First-principles data

HSE06 on r2SCAN geometries gives an H atom (neighbours In at 1.76 Å (which has 4 O); nearest O at 2.73 and 2.87 Å) at an O vacancy holding one H (charge -1; as H on metal; the missing O was bonded to 1 In, 1 Ga and 2 Zn; nearest metals Ga at 1.7 Å, Zn at 1.9 Å, Zn at 1.9 Å, In at 2.6 Å and Ga at 3.2 Å) in non-crystalline In–Ga–Zn oxide with [In]:[Ga]:[Zn] = 4:2:3 (remark: such values missed their lab check, which had only other elements; a learned potential made the glass; metals trap two of the electrons, and in HSE06 such forms are almost never as stable as charge +1) a quadrupole coupling C_Q of ²H of 0.059 MHz and a field-gradient asymmetry η of 0.12.

LAK on r2SCAN geometries gives an H atom (neighbours In at 1.80 Å (which has 5 O), In at 2.11 Å (6 O); nearest O at 2.49 and 2.52 Å) at an O vacancy with one H 2.3 Å away (charge -1; as H on metal; the missing O was bonded to 1 In and 3 Ga; the metals nearest to the vacant site are Ga at 1.6 Å, Ga at 1.7 Å, Ga at 2.3 Å, In at 2.7 Å and Ga at 3.3 Å) in In-Ga-O in the amorphous phase (In:Ga at. ratio 1:2) (remark: such values missed their lab check, which had only other elements; a learned potential made the glass; metals trap two of the electrons, and in HSE06 such forms are almost never as stable as charge +1) a quadrupole coupling C_Q of ²H of 0.049 MHz and a field-gradient asymmetry η of 0.41.

LAK on r2SCAN geometries gives an H atom (neighbours Zn at 1.75 Å (which has 2 O), In at 1.88 Å (5 O); nearest O at 2.55 and 2.62 Å) at an O vacancy holding one H (charge -1; as H on metal; the missing O was bonded to 1 In and 2 Zn; nearest metals Zn at 1.6 Å, Zn at 1.8 Å, In at 1.8 Å, In at 2.8 Å and Zn at 2.8 Å) in non-crystalline In–Ga–Zn oxide with [In]:[Ga]:[Zn] = 1:1:4 (remark: such values missed their lab check, which had only other elements; a learned potential made the glass; metals trap two of the electrons, and in HSE06 such forms are almost never as stable as charge +1) a quadrupole coupling C_Q of ²H of 0.045 MHz and a field-gradient asymmetry η of 0.58.

LAK on r2SCAN geometries gives an H atom (of a hydroxyl; nearest O at 1.002 and 1.71 Å; its O has Zn at 1.90 Å (which has 4 O), Zn at 2.03 Å (4 O), In at 2.35 Å (5 O)) at interstitial H (charge +1; as a hydroxyl; nearest metals Zn at 2.5 Å, Zn at 2.5 Å, In at 2.7 Å, In at 3.0 Å and In at 3.0 Å) in amorphous In-Zn oxide (In:Zn = 1:1) (remark: such values missed their lab check, which had only other elements; a learned potential made the glass) a quadrupole coupling C_Q of ²H of 0.186 MHz and a field-gradient asymmetry η of 0.01.

r²SCAN predicts that an H atom (neighbours Ga at 1.62 Å (which has 4 O), In at 2.19 Å (5 O); nearest O at 2.51 and 2.52 Å) at an O vacancy holding one H (charge -1; as H on metal; the missing O was bonded to 2 In and 1 Ga; nearest metals Ga at 1.9 Å, In at 2.3 Å, In at 2.3 Å, In at 3.3 Å and In at 3.5 Å) in amorphous In-Ga-Zn oxide (In:Ga:Zn = 3:2:1) (remark: such values missed their lab check, which had only other elements; a learned potential made the glass; it may ionize in a larger cell; metals trap two of the electrons, and in HSE06 such forms are almost never as stable as charge +1) has a quadrupole coupling C_Q of ²H of 0.054 MHz and a field-gradient asymmetry η of 0.57.

r²SCAN gives an H atom (neighbours Ga at 1.54 Å (which has 3 O), Zn at 2.16 Å (4 O); nearest O at 2.37 and 2.79 Å) at interstitial H (charge -1; as H on metal; nearest metals Ga at 1.5 Å, Zn at 2.2 Å, Ga at 2.7 Å, Ga at 3.2 Å and Zn at 3.7 Å) in Ga-Zn-O in the amorphous phase (Ga:Zn at. ratio 2:1) (remark: such values missed their lab check, which had only other elements; a learned potential made the glass; usually not the lowest form at this charge) a quadrupole coupling C_Q of ²H of 0.080 MHz and a field-gradient asymmetry η of 0.10.

r²SCAN gives an H atom (of a hydroxyl; nearest O at 0.964 and 2.30 Å; its O has Ga at 1.97 Å (which has 5 O), Ga at 2.09 Å (5 O), Ga at 2.25 Å (5 O)) at interstitial H (charge -1; as a hydroxyl; nearest metals Ga at 2.6 Å, Ga at 2.6 Å, Ga at 2.8 Å, Ga at 2.8 Å and In at 3.0 Å) in In-Ga-O in the amorphous phase (In:Ga at. ratio 1:5) (remark: such values missed their lab check, which had only other elements; a learned potential made the glass; the structure isn't a minimum in HSE06; metals trap two of the electrons, and in HSE06 such forms are almost never as stable as charge +1; includes a lasting rearrangement of the glass) a quadrupole coupling C_Q of ²H of 0.299 MHz and a field-gradient asymmetry η of 0.03.

LAK on r2SCAN geometries predicts that an H atom (of a hydroxyl; nearest O at 1.005 and 1.63 Å; its O has In at 2.19 Å (which has 6 O), In at 2.20 Å (6 O), In at 2.32 Å (5 O)) at interstitial H (charge +1; as a hydroxyl; nearest metals Ga at 2.6 Å, Zn at 2.6 Å, In at 2.7 Å, In at 2.7 Å and In at 2.7 Å) in non-crystalline In–Ga–Zn oxide with [In]:[Ga]:[Zn] = 2:3:1 (remark: such values missed their lab check, which had only other elements; a learned potential made the glass; the structure isn't a minimum in HSE06; includes a lasting rearrangement of the glass) has a quadrupole coupling C_Q of ²H of 0.177 MHz and a field-gradient asymmetry η of 0.05.

r²SCAN gives an H atom (neighbours In at 1.72 Å (which has 5 O); nearest O at 2.53 and 2.72 Å) at interstitial H (charge -1; as H on metal; nearest metals In at 1.7 Å, In at 3.1 Å, In at 3.1 Å, In at 3.2 Å and In at 3.5 Å) in In2O3 with an amorphous structure (remark: such values missed their lab check, which had only other elements; a learned potential made the glass; usually not the lowest form at this charge; includes a lasting rearrangement of the glass) a quadrupole coupling C_Q of ²H of 0.058 MHz and a field-gradient asymmetry η of 0.07.

LAK on r2SCAN geometries predicts that an H atom (neighbours In at 1.80 Å (which has 4 O), In at 2.12 Å (5 O); nearest O at 2.27 and 2.66 Å) at an O vacancy with one H 3.1 Å away (charge -1; as H on metal; the missing O was bonded to 4 In; the metals nearest to the vacant site are In at 1.7 Å, In at 1.9 Å, In at 2.2 Å, In at 3.1 Å and In at 3.7 Å) in non-crystalline In–Ga–Zn oxide with [In]:[Ga]:[Zn] = 10:1:1 (remark: such values missed their lab check, which had only other elements; a learned potential made the glass; it may ionize in a larger cell; metals trap two of the electrons, and in HSE06 such forms are almost never as stable as charge +1) has a quadrupole coupling C_Q of ²H of 0.067 MHz and a field-gradient asymmetry η of 0.10.

HSE06 on r2SCAN geometries predicts that an H atom (neighbours Zn at 1.63 Å (which has 3 O), Zn at 1.68 Å (4 O); nearest O at 2.49 and 2.75 Å) at an O vacancy holding two H (charge 0; as two H on metals; the missing O was bonded to 4 Zn; nearest metals Zn at 1.9 Å, Zn at 1.9 Å, Zn at 2.3 Å, Zn at 2.4 Å and Zn at 3.1 Å) in In-Zn-O in the amorphous phase (In:Zn at. ratio 1:5) (remark: such values missed their lab check, which had only other elements; a learned potential made the glass) has a quadrupole coupling C_Q of ²H of 0.093 MHz and a field-gradient asymmetry η of 0.09.

HSE06 on r2SCAN geometries gives an H atom (of a hydroxyl; nearest O at 0.984 and 1.99 Å; its O has Ga at 1.90 Å (which has 4 O), Ga at 2.05 Å (5 O)) at interstitial H (charge +1; as a hydroxyl; nearest metals Ga at 2.4 Å, Ga at 2.4 Å, Ga at 2.8 Å, Zn at 3.0 Å and Ga at 3.1 Å) in non-crystalline In–Ga–Zn oxide with [In]:[Ga]:[Zn] = 1:4:1 (remark: such values missed their lab check, which had only other elements; a learned potential made the glass) a quadrupole coupling C_Q of ²H of 0.238 MHz and a field-gradient asymmetry η of 0.07.